Calculated properties

Si(100)-(2×1), with one OH and one H on each dimer, and every OH on the same side of the row, bis(ethylcyclopentadienyl)ruthenium adsorbed on a full inhibitor layer of (dimethylamino)trimethylsilane (bound by SiMe3(NMe2) + H* → SiC3H9* + C2H7N; 3.4 per nm²), 1.18 nm² cell
functional: rev-vdW-DF2//r2SCAN+rVV10
remark: not checked against measurements; crowded by its periodic images
non-dissociative adsorption energy (negative if bound): -0.60 eV

uncovered TiN(100) compared with amorphous SiO2 having an OH density of 4.1 nm⁻², initial uptake of WF6 after the inhibitor butanethiol (100 Pa; a layer with a one-molecule gap in each cell wherever it stays), P_prec = 10 Pa
functional: transition-state theory on optB88-vdW//r2SCAN+rVV10 (no better than guessing on published processes)
remark: r2SCAN+rVV10 missed its lab check on sticking probabilities; first steps on ideal surfaces, not a film's selectivity; one patch of a glass that a learned potential made; the limits are for a further step that takes 1 s or no time; the slab has a lower form; this approach missed its lab check on selectivity; uptake on TiN(100) is rough
lower bound on log₁₀(r_TiN(100)/r_SiO2) at 250 °C: 2.7
lower bound on log₁₀(r_TiN(100)/r_SiO2) at 400 °C: -0.8
lower bound on log₁₀(r_TiN(100)/r_SiO2) at 550 °C: -3.0
upper end of the estimated range of log10 of the TiN(100)-to-SiO2 uptake rate ratio at 250 °C: 5.8
upper end of the estimated range of log10 of the TiN(100)-to-SiO2 uptake rate ratio at 400 °C: 4.9
upper end of the estimated range of log10 of the TiN(100)-to-SiO2 uptake rate ratio at 550 °C: 4.3

rhodium silicide (space group P2_13), free-standing (111) nanofilm (thickness 1.08 nm), 16 atomic layers thick, inequivalent surfaces, Rh termination on top, cleaved 0.81 Å above the next Si plane
functional: DFT (r2SCAN)
remark: not checked against measurements
energy ΔE above the bulk crystalline phase (T = 0 K): 0.297 eV atom⁻¹
excess energy normalized by the nominal surface area at 0 K: 2.01 J/m²

β-Si3N4(0001) covered with NH2 (6.0 nm⁻²) and NH (6.0 nm⁻²), band of the Si-N stretch of NH2 bonded to Si (mixed with the motion of the slab's own bonds; one mode per cell) at the reacting site before the step N-H* + SiMe3Cl → N-SiMe3* + HCl, 1.5 nm² supercell
functional: rev-vdW-DF2
remark: such values missed their lab check in r2SCAN+rVV10
harmonic vibrational frequency: 811 cm-1

monoclinic (P21/c) HfO2, clamped to the polar phase's (011) plane at 0% biaxial strain, in its own lowest orientation
functional: DFT (r2SCAN)
remark: not checked against measurements
average low-frequency dielectric constant at constant strain: 24.1
static permittivity normal to the film (at fixed strain, with its long axis at about 45° to the film's normal, its twofold axis in the film's plane and the normal within its acute angle): 19.1
average high-frequency dielectric constant ε_∞: 4.55
smallest principal value of ε_r^S (static): 16.1
intermediate principal value of the clamped static dielectric tensor: 25.6
largest eigenvalue of the static dielectric tensor at fixed strain: 30.6

water attack on the SiN_x model cluster Si(NHSiH3)2(OH)-NHSiH3 in the aqueous phase with rupture of the Si–N bond, neat H₂O, direct path not via an adduct, 3 added explicit H₂O
functional: DLPNO-CCSD(T)/CBS//B3LYP-D4 plus ωB97M-V/SMD solvation
remark: this method missed its lab check; the change with temperature is unreliable; ωB97M-V's Si-N barriers are far below those from measured etch rates
log10 of the Eyring rate constant per bond (s⁻¹) in pure water at 80 °C: -5.0
log10 of the Eyring rate constant per bond (s⁻¹) in pure water at 160 °C: -3.3

gaseous Si(allyl)F3, name: (allyl)trifluorosilane
functional: ωB97X-D3(BJ)
zero-point energy correction: 2.197 eV

antimony-doped wurtzite GaN (33.3% of cation sites), cell and ions relaxed to zero stress, single Ga32Sb16N48 SQS cell
functional: DFT (LDA)
remark: not checked against measurements
c-axis longitudinal acoustic velocity with piezoelectric stiffening: 5.06 km/s

diamond-structure Ge (Fd-3m) in which Al replaces 1.85% of the atoms (N_Al = 8.1×10²⁰ cm⁻³), periodically repeated neutral dopants, lattice constants fixed at the undoped r2SCAN values, no SOC, L-point conduction band edge
functional: TASK on r2SCAN geometries
remark: not checked against measurements
conduction band energy at the Γ point with respect to the CBM in the pristine host: -0.077 eV
change from undoped to doped in the band-edge-referenced energy of the conduction valley at k = 0: 0.021 eV
energy of the Δ valley (0.81 of the way from Γ to X) above the conduction band minimum in the undoped host: 0.439 eV
doping-induced change in the Δ-valley energy (k = 0.81 ΓX) relative to the conduction band edge: -0.029 eV

a-Al2O3 with a surface OH coverage of 7.2 per nm², reaction SiH2Cl2 → SiH2Cl* + Cl*, 1.11 nm² surface unit cell
functional: ωB97M-V//r2SCAN+rVV10
remark: not checked against measurements; a product has no bond to the surface, and might desorb; one patch of a glass that a learned potential made; other bonds change too; the slab has a lower form
energy of the adsorbed products relative to the separated reactants: -1.04 eV

cobalt (space group P6_3/mmc), B interstitial migration, ferromagnetic, in the fastest direction, within the (001) plane
functional: RPBE + harmonic transition-state theory
remark: this method missed its lab check on diffusivities
common logarithm of the diffusion constant in m² s⁻¹ at 100 °C: -17.7
common logarithm of the diffusion constant in m² s⁻¹ at 400 °C: -12.4
common logarithm of the diffusion constant in m² s⁻¹ at 800 °C: -9.9
effective activation energy of diffusivity, −k_B d(ln D)/d(1/T), at 400 °C: 0.89 eV
log10 of the diffusion pre-exponential factor D_0 (m²/s) at 400 °C: -5.7

clean (110) surface of molybdenum in comparison with amorphous HfO2 bearing 6.7 OH per square nanometer, initial uptake of MoCl5 after the inhibitor butylphosphonic acid (100 Pa; a layer with a one-molecule gap in each cell wherever it stays), P_prec = 10 Pa
functional: transition-state theory on rev-vdW-DF2//r2SCAN+rVV10 (no better than guessing on published processes)
remark: this method missed its lab check on sticking probabilities; first steps on ideal surfaces, not a film's selectivity; one patch of a glass that a learned potential made; the limits are for a further step that takes 1 s or no time; this approach missed its lab check on selectivity; uptake on HfO2 is rough
lower bound on log10 of the ratio of uptake rates, Mo(110) to HfO2, at 250 °C: -4.7
upper limit of log10(R_Mo(110)/R_HfO2) for uptake at 250 °C: 0.5

bare a-InGaZnO4, surface Ga atom (bonded to 3 O, and to C of the adsorbate; 2.4 Å below the adsorbate-free surface's top heavy atom) beside reacted GaEt3 (split into C4H10Ga (on O) and C2H5 (on Ga)), coverage 0.86 × 10¹⁴ cm⁻²
functional: r2SCAN ΔSCF on r2SCAN+rVV10 geometries
remark: its lab check passed, but had no case like this; one small patch, and a learned potential made the glass; its calibration, in a metal, may not carry over; other products may be lower
Ga 2p3/2 BE (vs. E_vac of the adsorbate-free surface, one-point calibration to experiment): 1122.73 eV

oxygen interstitial (O_i) in amorphous In2O3, electron chemical potential at the CBM, ½O2 as the reservoir
functional: HISS
remark: a learned potential made the glass; not checked against measurements, and a related check on crystals missed
site-to-site standard deviation of the formation energy in charge state 0: 0.29 eV
site-to-site standard deviation of the formation energy in charge state -2: 0.59 eV

polar o-HfO2 with 6.25% of the cations replaced by Sc and 1.56% of the O sites left vacant as compensation, (111) film, -2% biaxial strain, Hf30Sc2O63 SQS cell, single domain, axis 1 = long axis, axis 3 ∥ P (fluorite reference)
functional: DFT (LDA)
remark: not checked against measurements
elastic constant C44: 92 GPa
elastic constant C55: 101 GPa
elastic constant C66: 139 GPa

CCC adsorbed on Al-terminated Al3Ta(110)
functional: RPBE//rev-vdW-DF2
remark: the same calculation in rev-vdW-DF2 missed its lab check
formation energy with CH4(g) and H2(g) as reference states: 5.29 eV

the gas-phase dissociation WFCl2 → WCl2 + F
functional: r2SCAN-D4//ωB97X-D3(BJ)
remark: not checked against measurements; a ground state's spin is unsure
bond cleavage energy at 0 K: 5.81 eV

amorphous 1:1:4 indium-gallium-zinc oxide, O atom (bonded to 1 In, 1 Ga and 1 Zn; 2.81 Å from the defect) at an O vacancy holding one H (charge -1; as H on metal; the missing O was bonded to 2 Ga and 1 Zn; nearest metals Ga at 1.8 Å, Zn at 1.9 Å, Ga at 2.7 Å, Ga at 3.1 Å and Ga at 3.4 Å)
functional: DFT (r2SCAN)
remark: such values missed their lab check; a learned potential made the glass; it may ionize in a larger cell; metals trap two of the electrons, and in HSE06 such forms are almost never as stable as charge +1
C_Q(¹⁷O): -3.04 MHz
asymmetry parameter of the nuclear quadrupole interaction: 0.54

gas-phase dissociation Mo(NtBu)2(OH)2 → Mo(NtBu)2(OH) + OH
functional: ωB97M-V//ωB97X-D3(BJ)
remark: not checked against measurements
bond cleavage energy at 0 K: 4.29 eV

bare Si0.5Ge0.5(100), with buckled dimers (p(2×2)), Si2H6 adsorbed, 1.22 nm² cell, gas at 10 Pa
functional: transition-state theory on r2SCAN+rVV10
remark: not checked against measurements; one random arrangement of the alloy
log10 of the equilibrium fractional coverage by the intact molecule at 250 °C, ignoring reactions: -6.2

AlN(10-10) + 19.4 F/nm² (adsorbed on the bare surface), removal of one surface atom as AlF3(g), surface unit cell of 0.93 nm²
functional: HSE06//r2SCAN+rVV10
remark: not checked against measurements; a rebuilt layer, which a real surface needn't reach; an upper bound
energy cost of removal at the easiest site found, with any ligands abstracted from the surface: 2.46 eV

gas-phase reaction CoCp(CO)2 + H2O → Co(OH)(CO)2 + CpH
functional: r2SCAN-D4//PBE0-D3(BJ)
remark: not checked against measurements; the saddle lies below the separated products; the products need a change of spin; the barrier from the reactants' complex may be much higher
apparent enthalpy barrier of the single step at 298 K, relative to infinitely separated reactants: 145.2 kJ/mol

rutile tin dioxide (space group P4_2/mnm), Sn-site vacancy, charge -2, spin 1, about Ci symmetry, nucleus: O with 2 Sn at 2.07 to 2.10 Å, with the most spin, mean of 2 alike
functional: PBEsol on HSE06 geometries
remark: this charge is never the stable one
isotropic ¹⁷O HFCC: -11.6 MHz
uniaxial hyperfine constant b of the oxygen-17 nucleus (A∥ = a + 2b): -47.7 MHz
eQV_zz/h at the ¹⁷O nucleus: -8.35 MHz
spin density integrated over the atom's Voronoi cell: 0.662 electrons

Nb2CS MAX phase, at the r2SCAN equilibrium geometry
functional: r2SCAN + Boltzmann transport with a constant mean free path
remark: this method missed its lab check; the bands' parts of the mean Hall coefficient nearly cancel, so unequal scattering could change even its sign; so anisotropic that a polycrystal's value can lie far from the mean
effective carrier density derived from the magnitude of the averaged Hall coefficient at 295 K: 13.9 ×10²² cm⁻³
ratio of Hall mobility to mean free path (in nm) at 295 K: 0.382 cm²/(V s)